With r2SCAN, we obtain for S substituting for Al at the Σ3 (112)[1-10] symmetric tilt grain boundary in L12 Al3Sc (one solute atom per 1.64 nm²) (remark: not checked against measurements) a segregation energy from a substitutional site in bulk Al3Sc (negative if bound) (most stable site) of -1.53 eV.